{"compound": "(001) cubic PtS2 surface", "space_group": "Fd-3m", "system": "d_slab = 12.5 Å", "method": "PBEsol", "surface energy per unit area [J/m^2]": 0.93}
{"compound": "Nb2Mo3Si10", "space_group": "Fmmm", "system": "(010) surface, 8.0 Å film", "method": "r2SCAN+SOC", "surface energy per unit area [J/m^2]": 2.12}
{"compound": "(101) tetragonal Ti4Ru5Al surface", "space_group": "P4/mmm", "system": "d_slab = 8.9 Å", "method": "vdW-DF3-opt1", "remark": "doubtful: it includes the strain energy of another functional's geometry", "surface energy per unit area [J/m^2]": 3.21}
{"compound": "scheelite-type KTcO4", "space_group": "I41/a", "system": "(001) surface, 6.3 Å film", "method": "LDA", "remark": "doubtful: it includes the strain energy of another functional's geometry", "surface energy per unit area [J/m^2]": 0.30}
{"compound": "(110) cubic PuSb surface", "space_group": "Fm-3m", "system": "d_slab = 10.9 Å", "method": "BLYP", "remark": "doubtful: it includes the strain energy of another functional's geometry", "surface energy per unit area [J/m^2]": 0.73}
{"compound": "YHf5N6", "space_group": "C2/m", "system": "(010) surface, 14.5 Å film", "method": "PBEsol", "surface energy per unit area [J/m^2]": 3.26}
{"compound": "(010) monoclinic Ca2ScOsO6 surface", "space_group": "P21/c", "system": "d_slab = 8.4 Å", "method": "r2SCAN+D3(BJ)-ATM", "remark": "not the ground state; doubtful: it includes the strain energy of another functional's geometry", "surface energy per unit area [J/m^2]": 1.76}
{"compound": "ZrCuSn", "space_group": "P63mc", "system": "(11-20) surface, 6.6 Å film", "method": "HSE06", "remark": "doubtful: it includes the strain energy of another functional's geometry", "surface energy per unit area [J/m^2]": 1.56}